Calculated properties

## thermal ALD of MoSi2 on Mo/Si-terminated tetragonal MoSi2(110) from MoF5, then SiH2I2, doses: 10 Pa for 2 s then 100 Pa for 10 s, with 5 s purges
a mean-field microkinetic model on RPBE//rev-vdW-DF2 (worse than guessing on published processes) results
remark: this model missed its lab check; growth from the precursor alone may be false; some by-products' volatility is assumed; no growth of MoSi2; that may be false, as this functional puts deposition too far uphill
net per-cycle Mo growth at 100 °C: 0.00 atoms/nm²
net per-cycle Si growth at 100 °C: 0.00 atoms/nm²